compound  case  theory  Wiberg bond index of the Ge–H bond to the leaving group  charge of the central Ge in Knizia's intrinsic atomic orbital scheme [e]  net atomic charge of the leaving H from IAO population analysis [e]  Ge-O WBO (bond being formed)
transition state in the aqueous cleavage of the Ge-H bond of Ge(SiH3)3-H (a cluster model of SiGe) by water (helped by NH3)  3 further explicit waters, etchant at 1 mol/L, direct path with no adduct; at this point: Ge-O forms, Ge-H breaks and H transfer  ωB97M-V/SMD//B3LYP-D4  0.25  0.20  -0.30  0.50
transition state in the aqueous cleavage of the Ge-H bond of GeH3-H by water (helped by NH3)  3 further explicit waters, etchant at 1 mol/L, direct path with no adduct; at this point: Ge-O forms, Ge-H breaks and H transfer  ωB97M-V/SMD//B3LYP-D4  0.34  0.66  -0.28  0.48